Computed values

Compound, Symmetry, System, Theory, Remark, Result
KGeF2Cl, P21/m, "neutral F vacancy, 40-atom cell", SCAN+rVV10, -, net spin magnetic moment per cell 1 μB; maximum site-projected spin moment 0.295 μB
barium strontium sulfide Ba2SrS3, Immm, "(001) surface, t_film = 13.2 Å", GGA-PBEsol, -, electron affinity χ 1.83 eV
platinum telluride Pt2Te, P63/mmc, "(0001) surface, t_film = 4.3 Å", mBEEF, doubtful: it includes the strain energy of another functional's geometry, surface energy σ 2.02 J/m2
In5AsP3Sb, P1, -, GFN1-xTB (tight binding), -, volume 28.1 Å³/atom
intermetallic Ni3Cu, I4/mmm, "neutral vacancy on the Ni sublattice (VNi) (site 3 of 3), supercell of 32 atoms, under nickel-rich conditions", r2SCAN+rVV10, doubtful: it includes the strain energy of another functional's geometry, E_f 1.67 eV
intermetallic CaAu2AgAl2, P-3m1, "(11-20) surface, t_film = 4.4 Å", rMS-RPBEl, doubtful: it includes the strain energy of another functional's geometry, surface energy σ 0.99 J/m2
intermetallic AuCu2Sn3, P-3m1, "substitutional Ge impurity at the Sn site (GeSn) (site 2 of 3), 1/18 substitution", r2SCAN meta-GGA, -, density of states within about 0.4 eV of the Fermi energy 0.306 states/eV per atom
VSn2S5Se, Cm, "sheet, 2 layers", HSE06+D3(BJ), doubtful, electron affinity χ 6.13 eV
zirconium nitride Zr8N7, C2/m, "substitutional P impurity at the N site (PN) (site 4 of 4), 1/14 substitution", r2SCAN meta-GGA, -, density of states within about 0.4 eV of the Fermi energy 0.336 states/eV per atom
scandium gallium oxide Sc3GaO6, R-3, "substitutional Ge impurity at the Ga site (GeGa) (site 1 of 2), 1/4 substitution", GGA-PBEsol, -, ΔE_sub 2.50 eV
CoPtSe4, C2/m, "sheet, 1 layer", PBEsol+DMFT, -, largest local d moment surviving at long times in the paramagnet 0.184 μB; largest instantaneous d-shell moment m_inst 1.334 μB; quasiparticle mass enhancement 1.144
CuAgCdSnSe4, C2, -, WC, doubtful: it includes the strain energy of another functional's geometry, "energy of mixing ΔE_mix (reference states: Cu2CdSnSe4 and Ag2CdSnSe4, both in space group I-42m) -2.040 meV atom⁻¹"